formula  space group  method  formation energy [eV per atom]
LaPd3S4  #223  r²SCAN+rVV10  -1.1